DFT results

| Compound | Case | Method | Remark | Mg 2p core-level shift with respect to Mg_Al in the -1 charge state [eV] |
|---|---|---|---|---|
| rhombohedral LaAlO3 | pair made of fluorine at the oxygen position and magnesium at the aluminum position (FO–MgAl), charge 0, atom: Mg with 5 O at 1.95 to 1.99 Å and 1 F at 2.02 Å, part of the defect | PBEsol ΔSCF on r2SCAN geometries | such values missed their lab check, which had only other elements; the frozen core may make Mg's shifts 10 to 20% too large | 0.45 |